ZrSn$_3$Se$_8$ in P2/m, nanosheet, thickness 1 layer | r²SCAN+D3(BJ) | electron affinity (EA): 5.80 eV
CdZn$_3$Se$_2$Te$_2$ in P3m1, (11$\bar{2}$0)-oriented surface, 10.5-Å-thick slab | r²SCAN+D3(BJ)-ATM | electron affinity (EA): 3.65 eV
Ga3Al2P5 in Imm2, (010) surface, 9.6 Å film | r2SCAN meta-GGA | electron affinity (EA): 4.52 eV
Lu2Ge2O7 in C2/m, (110) surface, 16.1 Å film | vdW-DF2 | electron affinity (EA): 3.55 eV
Mg$_2$Al$_2$Se$_3$Te$_2$ in P$\bar{3}$m1, nanosheet, thickness 1 layer | r²SCAN+D3(BJ) | electron affinity (EA): 2.87 eV
SnS in P4/nmm, (001)-oriented surface, 11.8-Å-thick slab | HISS | electron affinity (EA): 3.26 eV; vs measured: SnS (Pnma): electron affinity 3.65 eV (single crystal, 300 K, XPS and IPES)
CuV$_2$O$_6$ in P$\bar{1}$, (110)-oriented surface, 12.8-Å-thick slab | HISS | electron affinity (EA): 5.79 eV
AuGaSe$_2$ in P4$_2$/m, (101)-oriented surface, 8.8-Å-thick slab | DFT-LDA | electron affinity (EA): 4.09 eV
In$_2$Al$_3$P$_3$As$_2$ in Imm2, (100)-oriented surface, 8.1-Å-thick slab | r2SCAN meta-GGA | electron affinity (EA): 4.05 eV
Mg2SeI2, sheet | GGA-PBEsol | electron affinity (EA): 3.53 eV
Sr$_2$SbBr in I4$_1$/amd, (101)-oriented surface, 5.8-Å-thick slab | GGA-PBEsol | electron affinity (EA): 1.87 eV
CaH2F4 in Fddd, (010) surface, 10.1 Å film | r2SCAN meta-GGA | electron affinity (EA): 1.07 eV